First-principles data

With optB88-vdW on rev-vdW-DF2 geometries, we obtain for an ordered monolayer of the thiol C11H24S (R-SH → RS* + ½ H2, R = undecyl) on clean Cu(111) (packing density 5.21 molecules/nm², 2 per supercell) (remark: not checked against measurements; without the metal adatoms that real thiolates bind) a per-molecule reaction energy ΔEr (from the uncoated surface and gaseous reactant, ΔEr < 0 favorable) of -2.33 eV.
Calculations on an ordered monolayer of the alkyne C12H5F17 (R-C≡CH → RCC* + ½ H2, R = 1H,1H,2H,2H-perfluorodecyl) on bare Mo(110) (2.86 molecules per nm², 1 per cell) with rev-vdW-DF2 (remark: not checked against measurements) yield a per-molecule reaction energy ΔEr (from the uncoated surface and gaseous reactant, ΔEr < 0 favorable) of -4.07 eV, a ΔE_rxn per unit area (vs uncoated surface + gas, negative if exothermic) of -11.6 eV/nm² and a work function of the bare surface of 4.85 eV.